Calculated properties

Formula & Space group & Theory & Remark & Formation enthalpy [eV/atom] \\
\hline
W$_6$AgSe$_8$ & R$\bar{3}$, No. 148 & LAK & doubtful: it includes the strain energy of another functional's geometry & -0.25 \\
SnW$_2$O$_8$ & P$\bar{3}$m1, No. 164 & r²SCAN+D3(BJ) & - & -2.10 \\
ZnMn$_2$CrO$_6$ & R3, No. 146 & DFT (r2SCAN) & - & -2.06 \\
TaW4S9Te & R3m & rev-vdW-DF2 & - & -0.89 \\
BiSbSi$_2$O$_7$ & C2, No. 5 & DFT-PBEsol & - & -2.07 \\
WAlSe$_4$ & Cmmm, No. 65 & DFT (LDA) & doubtful: it includes the strain energy of another functional's geometry & -0.31 \\
Ta$_5$Ag & C2/m, No. 12 & PET-OMAD-S (machine-learned potential) & - & 0.15 \\
Sc$_7$Ni$_2$Te$_2$ & Imm2, No. 44 & DFT (r2SCAN) & doubtful: it includes the strain energy of another functional's geometry & -0.70 \\
CoAgSn$_6$ & R$\bar{3}$, No. 148 & DFT-PBEsol & - & 0.02 \\
Ti$_2$VSn & Cmcm, No. 63 & MACE-MPA-0 (machine-learned potential) & - & -0.22 \\
UCuAs$_2$ & P4/nmm, No. 129 & MACE-MPA-0 (machine-learned potential) & - & -0.47 \\
Mg$_4$ZnCdS$_6$ & C2, No. 5 & hybrid DFT (HSE06) & - & -1.23 \\